SiH3Cl* → SiH3* + Cl* step on the Si-terminated IrSi(011) slab (axes b < a < c); harmonic transition-state theory on optB88-vdW//rev-vdW-DF2 (remark: the same calculation in rev-vdW-DF2 missed its lab check on barriers; no saddle, as the path falls straight to the products; further bonds break past the saddle); lg(k_fwd/s⁻¹) at 200 °C 11.9; lg(k_fwd/s⁻¹) at 300 °C 11.8; lg(k_fwd/s⁻¹) at 400 °C 11.8; log10 of the reverse reaction rate per site in s⁻¹ at unit coverages and 300 °C 0.3; log10 of the reaction probability per gas-surface collision at 300 °C -0.2
the reaction TaHCp2* → TaCp2* + H* on Si-terminated TaSi2(10-12); harmonic transition-state theory on r2SCAN+rVV10//rev-vdW-DF2 (remark: the same calculation in rev-vdW-DF2 missed its lab check on barriers; the barrier may be too low, as DFT didn't follow the whole path; the barrier may be far too high, as the path may not begin at the reactant's lowest pose); lg(k_fwd/s⁻¹) at 200 °C 4.3; lg(k_fwd/s⁻¹) at 300 °C 5.7; lg(k_fwd/s⁻¹) at 400 °C 6.8; log10 of the reverse reaction rate per site in s⁻¹ at unit coverages and 300 °C 5.7
loss of one Cl atom from adsorbed SiCl(CH3)3 to the Mo(110) surface, leaving Si(CH3)3* and Cl*; harmonic transition-state theory on RPBE//rev-vdW-DF2 (remark: the reactant is unbound in this method, so this means little); lg(k_fwd/s⁻¹) at 200 °C 5.7; lg(k_fwd/s⁻¹) at 300 °C 6.8; lg(k_fwd/s⁻¹) at 400 °C 7.6
the reaction Si3H8* → SiH3SiH2* + SiH3* on Si-terminated tetragonal MoSi2(112) precovered with 12.1 O per nm², 1.24 nm² cell; harmonic transition-state theory on rev-vdW-DF2 (remark: this method missed its lab check on clean surfaces' barriers; the surface itself rearranges; the layer has a lower arrangement that the search missed; may include a further rebuilding of the surface; a lower path, on which other bonds change too, may exist; only an estimate, as no saddle converged); lg(k_fwd/s⁻¹) at 200 °C -0.5; lg(k_fwd/s⁻¹) at 300 °C 1.7; lg(k_fwd/s⁻¹) at 400 °C 3.3; log10 of the reverse reaction rate per site in s⁻¹ at unit coverages and 300 °C 4.0
the reaction BC* → B* + C* on Ru(0001); harmonic transition-state theory on r2SCAN+rVV10//rev-vdW-DF2 (remark: the same calculation in rev-vdW-DF2 missed its lab check on barriers); lg(k_fwd/s⁻¹) at 200 °C 3.5; lg(k_fwd/s⁻¹) at 300 °C 5.1; lg(k_fwd/s⁻¹) at 400 °C 6.3; log10 of the reverse reaction rate per site in s⁻¹ at unit coverages and 300 °C 2.9
reaction Rh(Me-amd)(CO)2* → Rh(CO)2* + Me-amd* on Si-terminated MnP-type RhSi(011) (axes b < a < c), Me-amd: N,N'-dimethylacetamidinate; harmonic transition-state theory on optB88-vdW//rev-vdW-DF2 (remark: the same calculation in rev-vdW-DF2 missed its lab check on barriers; no saddle, as the path falls straight to the products); lg(k_fwd/s⁻¹) at 200 °C 12.5; lg(k_fwd/s⁻¹) at 300 °C 12.5; lg(k_fwd/s⁻¹) at 400 °C 12.5; log10 of the reaction probability per gas-surface collision at 300 °C 0.0
formation of TiF* and HF* from TiF2* and H* on Al-terminated γ-TiAl(110); harmonic transition-state theory on RPBE//rev-vdW-DF2 (remark: may include the slab's own magnetism; the saddle is only one stage's, and another may be higher; DFT didn't follow the whole path); lg(kf/s⁻¹) at 200 °C, site-normalised, unit coverages -10.7; lg(kf/s⁻¹) at 300 °C, site-normalised, unit coverages -6.1; lg(kf/s⁻¹) at 400 °C, site-normalised, unit coverages -2.9; log10 of the reverse reaction rate per site in s⁻¹ at unit coverages and 300 °C 10.5
the reaction cyclo[CH2CH2CHCHCH]* → CpH* + H* on Ir(111); harmonic transition-state theory on RPBE//rev-vdW-DF2; lg(k_fwd/s⁻¹) at 200 °C 8.4; lg(k_fwd/s⁻¹) at 300 °C 9.2; lg(k_fwd/s⁻¹) at 400 °C 9.7; log10 of the reverse reaction rate per site in s⁻¹ at unit coverages and 300 °C 5.7
the reaction AlH2(N(CH3)2)* → AlH2* + N(CH3)2* on Al-terminated Al3Ti(110); harmonic transition-state theory on r2SCAN+rVV10//rev-vdW-DF2 (remark: the same calculation in rev-vdW-DF2 missed its lab check on barriers); lg(k_fwd/s⁻¹) at 200 °C 3.6; lg(k_fwd/s⁻¹) at 300 °C 5.3; lg(k_fwd/s⁻¹) at 400 °C 6.5; log10 of the reverse reaction rate per site in s⁻¹ at unit coverages and 300 °C 7.6; log10 of the reaction probability per gas-surface collision at 300 °C 0.0
reaction Al(iPr-amd)I* → AlI* + iPr-amd* on Al-terminated θ-CuAl2(001), iPr-amd: N,N'-diisopropylacetamidinate; harmonic transition-state theory on r2SCAN+rVV10//rev-vdW-DF2 (remark: the same calculation in rev-vdW-DF2 missed its lab check on barriers); lg(k_fwd/s⁻¹) at 200 °C 7.8; lg(k_fwd/s⁻¹) at 300 °C 8.8; lg(k_fwd/s⁻¹) at 400 °C 9.6; log10 of the reverse reaction rate per site in s⁻¹ at unit coverages and 300 °C 8.3
dissociation of adsorbed AlBr2I into AlBrI* and Br* on Al-terminated Al3Ta(110); harmonic transition-state theory on r2SCAN+rVV10//rev-vdW-DF2 (remark: the same calculation in rev-vdW-DF2 missed its lab check on barriers); lg(k_fwd/s⁻¹) at 200 °C 7.8; lg(k_fwd/s⁻¹) at 300 °C 8.6; lg(k_fwd/s⁻¹) at 400 °C 9.2; log10 of the reverse reaction rate per site in s⁻¹ at unit coverages and 300 °C 11.5; log10 of the reaction probability per gas-surface collision at 300 °C 0.0
Ti(CH3)2* → Ti(CH3)* + CH3* on the Si-terminated TiSi(210) surface (b < c < a); harmonic transition-state theory on rev-vdW-DF2 (remark: this method missed its lab check on barriers); lg(k_fwd/s⁻¹) at 200 °C 1.1; lg(k_fwd/s⁻¹) at 300 °C 3.0; lg(k_fwd/s⁻¹) at 400 °C 4.4; log10 of the reverse reaction rate per site in s⁻¹ at unit coverages and 300 °C 10.7